First-principles data

KCuUTe3 [Cmcm, No. 63]
functional: r2SCAN+rVV10
max. atomic-sphere spin moment ms: 2.18 μ_B
energy difference E_non-AM − EAM between the most stable non-altermagnetic and altermagnetic orders: -9.7 meV per magnetic atom

VCrB4 [Immm]
functional: DFT-r2SCAN
max. atomic-sphere spin moment ms: 1.98 μ_B

TiCo3Al2 [Cmmm, No. 65]
functional: DFT-r2SCAN
max. atomic-sphere spin moment ms: 0.94 μ_B

Ba2SnVO6 [I4/mmm, No. 139]
functional: r2SCAN+U
max. atomic-sphere spin moment ms: 0.80 μ_B

Na3MnNp2N6 [C2/m, No. 12]
functional: DFT-r2SCAN
max. atomic-sphere spin moment ms: 3.32 μ_B

Ti3VMo [P2_1/m, No. 11]
functional: DFT-r2SCAN
max. atomic-sphere spin moment ms: 1.64 μ_B

double perovskite Ca2MgIrO6
functional: DFT-r2SCAN
max. atomic-sphere spin moment ms: 1.13 μ_B
energy difference E_non-AM − EAM between the most stable non-altermagnetic and altermagnetic orders: -0.3 meV per magnetic atom

Ba2MnI6 [P21/c]
functional: r2SCAN+U+rVV10
max. atomic-sphere spin moment ms: 4.61 μ_B
average spin splitting within 1 eV below the valence band maximum: 0.017 eV
splitting between spin-up and spin-down bands averaged over the bottom 1 eV of empty states: 0.015 eV
energy difference E_non-AM − EAM between the most stable non-altermagnetic and altermagnetic orders: 0.3 meV per magnetic atom

CaFeOS [P63mc]
functional: DFT-r2SCAN
max. atomic-sphere spin moment ms: 2.95 μ_B
energy difference E_non-AM − EAM between the most stable non-altermagnetic and altermagnetic orders: -184 meV per magnetic atom

MgFeCo2C [C2/m, No. 12]
functional: DFT-r2SCAN
max. atomic-sphere spin moment ms: 2.13 μ_B

Ba2RuIr3O12 [Cm, No. 8]
functional: DFT-r2SCAN
max. atomic-sphere spin moment ms: 1.23 μ_B

V2FePd6 [Fmmm, No. 69]
functional: DFT-r2SCAN
max. atomic-sphere spin moment ms: 3.23 μ_B

Sc2Co2Si [C2/c, No. 15]
functional: DFT-r2SCAN
max. atomic-sphere spin moment ms: 0.80 μ_B
average spin splitting within 1 eV below the valence band maximum: 0.132 eV
splitting between spin-up and spin-down bands averaged over the bottom 1 eV of empty states: 0.081 eV
largest transport spin polarization: 17 %
energy difference E_non-AM − EAM between the most stable non-altermagnetic and altermagnetic orders: 6.4 meV per magnetic atom

YCo2Ga3 [P6/mmm, No. 191]
functional: DFT-r2SCAN
max. atomic-sphere spin moment ms: 1.23 μ_B

Zr6Fe5Co [Immm, No. 71]
functional: DFT-r2SCAN
max. atomic-sphere spin moment ms: 1.46 μ_B

Cs3CaCe3S8 [R-3m, No. 166]
functional: r2SCAN+rVV10
max. atomic-sphere spin moment ms: 0.39 μ_B